Computed values

1. Zn_Si in CoSi(100) (Co/Si-terminated, site depth 0.6 Å): rev-vdW-DF2 vertical position of Zn above the clean surface's outermost atoms -0.44 Å, off-site displacement of Zn 0.21 Å, nearest-neighbor Zn–Co distance 2.36 Å, nearest-neighbor Zn–Si distance 2.63 Å, q_Bader(Zn) 0.25 e, maximum host-atom displacement Δr_max 0.18 Å
2. Zn substituting for one Mo atom in the outermost plane of stepped Mo(321): rev-vdW-DF2 vertical position of Zn above the clean surface's outermost atoms 0.14 Å, off-site displacement of Zn 0.15 Å, nearest-neighbor Zn–Mo distance 2.70 Å, q_Bader(Zn) -0.21 e, maximum host-atom displacement Δr_max 0.09 Å
3. single Zn-for-Pt substitution 1.0 Å under the terminating Si plane of PtSi(011), Zn relaxes to an off-site position, axes chosen so that b < a < c: rev-vdW-DF2 vertical position of Zn above the clean surface's outermost atoms -0.05 Å, off-site displacement of Zn 1.08 Å, nearest-neighbor Zn–Si distance 2.52 Å, nearest-neighbor Zn–Pt distance 2.69 Å, q_Bader(Zn) 0.36 e, maximum host-atom displacement Δr_max 0.40 Å
4. Zn in place of one Mo atom 1.7 Å below the Si-terminated hexagonal MoSi2(10-11) surface, Zn relaxes off the site: rev-vdW-DF2 vertical position of Zn above the clean surface's outermost atoms -0.17 Å, off-site displacement of Zn 1.62 Å, nearest-neighbor Zn–Si distance 2.50 Å, nearest-neighbor Zn–Mo distance 2.79 Å, q_Bader(Zn) 0.24 e, maximum host-atom displacement Δr_max 0.50 Å
5. Zn substituting for one Ru atom at a depth of 0.7 Å in Ru(10-10): rev-vdW-DF2 vertical position of Zn above the clean surface's outermost atoms -0.44 Å, off-site displacement of Zn 0.25 Å, nearest-neighbor Zn–Ru distance 2.63 Å, q_Bader(Zn) 0.23 e, maximum host-atom displacement Δr_max 0.07 Å
6. one Zn atom replacing one Al atom 4.0 Å under the Al-terminated (110) face of Al3Ti: rev-vdW-DF2 vertical position of Zn above the clean surface's outermost atoms -3.95 Å, off-site displacement of Zn 0.02 Å, nearest-neighbor Zn–Ti distance 2.71 Å, nearest-neighbor Zn–Al distance 2.84 Å, q_Bader(Zn) -0.69 e, maximum host-atom displacement Δr_max 0.03 Å
7. single Zn-for-Mo substitution 4.1 Å under the terminating Si plane of Mo3Si(110): rev-vdW-DF2 vertical position of Zn above the clean surface's outermost atoms -4.09 Å, off-site displacement of Zn 0.04 Å, nearest-neighbor Zn–Mo distance 2.49 Å, nearest-neighbor Zn–Si distance 2.69 Å, q_Bader(Zn) 0.11 e, maximum host-atom displacement Δr_max 0.04 Å
8. Zn in place of one Si atom in the top plane of the Si-terminated MnP-type RhSi(011) surface, c > a > b cell setting: rev-vdW-DF2 vertical position of Zn above the clean surface's outermost atoms 0.30 Å, off-site displacement of Zn 0.31 Å, nearest-neighbor Zn–Rh distance 2.53 Å, nearest-neighbor Zn–Si distance 2.63 Å, q_Bader(Zn) 0.32 e, maximum host-atom displacement Δr_max 0.12 Å
9. Zn substituting for one Ni atom at a depth of 4.0 Å in Ni/Si-terminated NiSi(111), c > a > b cell setting: rev-vdW-DF2 vertical position of Zn above the clean surface's outermost atoms -3.90 Å, off-site displacement of Zn 0.10 Å, nearest-neighbor Zn–Si distance 2.40 Å, nearest-neighbor Zn–Ni distance 2.61 Å, q_Bader(Zn) 0.06 e, maximum host-atom displacement Δr_max 0.17 Å
10. Al-terminated θ-CuAl2(001) with one Cu atom 1.0 Å below the surface replaced by Zn: rev-vdW-DF2 vertical position of Zn above the clean surface's outermost atoms -0.71 Å, off-site displacement of Zn 0.27 Å, nearest-neighbor Zn–Al distance 2.56 Å, nearest-neighbor Zn–Cu distance 2.64 Å, q_Bader(Zn) -1.27 e, maximum host-atom displacement Δr_max 0.19 Å
11. Zn substituting for one Rh atom at a depth of 1.2 Å in Rh(110): rev-vdW-DF2 vertical position of Zn above the clean surface's outermost atoms -1.18 Å, off-site displacement of Zn 0.03 Å, nearest-neighbor Zn–Rh distance 2.61 Å, q_Bader(Zn) 0.45 e, maximum host-atom displacement Δr_max 0.02 Å